Computed values

* wz-ZnO:Li,B with 8.33% Li and 8.33% B as percentages of all cation sites, single-domain, fully relaxed Zn40Li4B4O48 supercell, one special quasi-random structure: LDA (remark: the same calculation in r2SCAN+rVV10 missed its lab check) piezoelectric modulus d33 12.2 pm/V, piezoelectric modulus d31 -5.6 pm/V, piezoelectric modulus d15 -12.0 pm/V, effective thin-film piezoelectric constant d33,f, clamped in plane, along c 7.09 pm/V
* amorphous HfOF2, reaction Hf* + 4 F* + 2 HCl(g) → Hf vacancy + HfF2Cl2(g) + 2 HF(g) at a top Hf atom (originally bonded to 6 F), 1.39 nm² cell: rev-vdW-DF2//r²SCAN+rVV10 (remark: r2SCAN+rVV10 missed its lab check on which materials etch; one site of one small amorphous model) overall reaction energy, normalized per atom removed 2.67 eV
* free-standing (001) nanosheet of β-Ga2O3 (C2/m) containing 6 layers of cations, Miller indices referred to a 12.2 × 3.0 × 5.8 Å cell, 2×1 surface cell, 1 H2O adsorbed per 37 Å² cell on each surface: r²SCAN+rVV10 (remark: not checked against measurements; sensitive to the arrangement of H; the k-mesh can miss a band edge) electron affinity E_vac − E_C (bulk E_C, avg. of both faces) 4.18 eV
* reduced-density amorphous InGaZnO4 (ρ = 4.75 g cm⁻³), Ga atom (bonded to 4 O; 3.19 Å from the defect) at interstitial H (charge -1; as H on metal; nearest metals In at 1.9 Å, In at 1.9 Å, Ga at 3.2 Å, Ga at 3.2 Å and Zn at 3.3 Å): r²SCAN (remark: such values missed their lab check; a learned potential made the glass; usually not the lowest form at this charge; includes a lasting rearrangement of the glass) ⁷¹Ga QCC (C_Q) 16.2 MHz, EFG asymmetry parameter η 0.70
* N interstitial at the Σ3 (112)[1-10] symmetric tilt grain boundary in CsCl-type RuAl, best interstitial site found, one segregated atom per 0.87 nm² of boundary plane: r²SCAN (remark: not checked against measurements; the host has moments that may be an artifact) segregation energy referenced to an interstitial site in bulk RuAl (negative values favor segregation) -1.01 eV
* cobalt silicide CoSi2 (#225), fluorite structure, uniaxial tension along [210], all other stress components relaxed: r²SCAN separation of the neighboring silicon atoms pulled apart most under tensile loading to 0% strain 2.656 angstrom, separation of the neighboring silicon atoms pulled apart most under tensile loading to 1% strain 2.682 angstrom, separation of the neighboring silicon atoms pulled apart most under tensile loading to 2.5% strain 2.722 angstrom, separation of the neighboring silicon atoms pulled apart most under tensile loading to 5% strain 2.793 angstrom, separation of the neighboring silicon atoms pulled apart most under tensile loading to 7.5% strain 2.867 angstrom, separation of the neighboring silicon atoms pulled apart most under tensile loading to 10% strain 2.943 angstrom
* dissociative electron capture by gaseous MoOCl(OH) to give MoCl(OH) + O⁻: ωB97M-V//ωB97X-D3(BJ) (remark: not checked against measurements) thermodynamic threshold (T = 0 K) 5.12 eV
* clean (100) surface of MgO, C atom (bonded to 2 O, and to O of the surface) of intact adsorbed CO2, at a coverage of 0.71/nm²: r²SCAN ΔSCF on r²SCAN+rVV10 geometries (remark: not checked against measurements) C 1s initial-state shift vs. C bound to 2 O in CO2(g) -1.32 eV
* monoclinic ZrO2 (P21/c), interstitial H, in the lowest form on its migration path: HSE06 (remark: not checked against measurements) relaxation volume in charge state -1 with the Fermi level at the valence band maximum 2.7 Å³, ΔV_rel (q = -1, E_F = E_C) 3.3 Å³
* bilayer of α-In2Se3-type Ga2S3 (fourfold side up) on α-In2Se3-type Ga2S3 (fourfold side down) with its upper layer shifted 1/6 of the cell's long diagonal from AbBcA AbCcA stacking, sites lettered from the bottom, anions in capitals, AbBcA BcAaB is at 1/3: r²SCAN+rVV10 (remark: not checked against measurements) energy relative to AbBcA BcAaB stacking 41.63 meV per unit cell, interlayer separation measured between the facing planes of atoms 3.415 angstrom
* layer of O adatoms on the Mo/N-terminated β-Mo2N(001) surface, 1.08 nm² surface supercell: rev-vdW-DF2 (remark: not checked against measurements; the surface itself rearranges) mean reaction energy per adsorbate for forming the adlayer from O2(g), at 13.0 nm⁻² -2.89 eV
* methyl-terminated amorphous SiO2 with residual OH (2.8 Si-CH3 and 1.4 OH per nm²), a model of SiOCH, reaction C3H9Si* + H2O → C3H10OSi + H* at a full inhibitor layer of (dimethylamino)trimethylsilane (bound by SiMe3(NMe2) + H* → SiC3H9* + C2H7N; 0.7 per nm²), lateral cell area 1.45 nm², under 10 Pa of gas: transition-state theory on rev-vdW-DF2//r²SCAN+rVV10 (remark: r2SCAN+rVV10 missed its lab check on layers' densities and losses; one patch of a glass that a learned potential made; the slab may have a lower form) log10 of the net rate per site in s⁻¹ at 150 °C, ignoring competing reactions -13.5, log10 of the net rate per site in s⁻¹ at 250 °C, ignoring competing reactions -10.9, log10 of the net rate per site in s⁻¹ at 350 °C, ignoring competing reactions -9.2, log10 of the net rate per site in s⁻¹ at 450 °C, ignoring competing reactions -7.9
* single Mo adatom on the Ta(110) surface whose outermost layer is one-quarter Zn: transition-state theory on RPBE with r²SCAN+rVV10's prefactor (remark: not checked against measurements; the added element's arrangement is assumed) hop frequency per pathway in the easiest direction at 25 °C 3.6e-08 s⁻¹, hop frequency per pathway in the easiest direction at 100 °C 0.00043 s⁻¹, hop frequency per pathway in the easiest direction at 250 °C 19 s⁻¹, hop frequency per pathway in the easiest direction at 400 °C 7100 s⁻¹
* In-Ga-Zn oxide (amorphous, 2:1:1 metal atomic ratio), Zn atom (bonded to 4 O; 3.30 Å from the defect) at an O vacancy holding two H (charge 0; as two H on metals; the missing O was bonded to 1 In, 1 Ga and 2 Zn; nearest metals In at 1.9 Å, Ga at 2.0 Å, Zn at 2.1 Å, Zn at 2.2 Å and Zn at 3.6 Å): r²SCAN (remark: not checked against measurements; a learned potential made the glass; with the core hole its sign may differ) initial-state chemical shift of the Zn 1s binding energy from its mean in the defect-free film -0.40 eV, initial-state zinc 1s core-electron binding energy minus that of the same atom without the defect 0.07 eV
* amorphous In-Ga-Zn oxide (In:Ga:Zn = 1:1:2), In atom (neighbours O at 2.09, 2.10, 2.12, 2.18 and 2.21 Å; nearest metal Zn at 3.20 Å; 3.52 Å from the defect) at an O vacancy (charge +2; the missing O was bonded to 1 In, 1 Ga and 2 Zn; nearest metals Zn at 2.4 Å, Zn at 2.4 Å, Ga at 2.6 Å, Zn at 3.3 Å and Ga at 3.4 Å): r²SCAN (remark: such values missed their lab check, which had only other elements; a learned potential made the glass; includes a lasting rearrangement of the glass) quadrupole coupling constant C_Q of ¹¹⁵In 176 MHz, EFG asymmetry parameter η 0.44
* elementary step *CNH → *CN + *H over Sc/Si-terminated ScSi(010) (lattice parameters ordered c < a < b): harmonic transition-state theory on r²SCAN+rVV10//rev-vdW-DF2 (remark: the same calculation in rev-vdW-DF2 missed its lab check on barriers) log10(k_f/s⁻¹) at 200 °C 2.4, log10(k_f/s⁻¹) at 300 °C 4.5, log10(k_f/s⁻¹) at 400 °C 5.9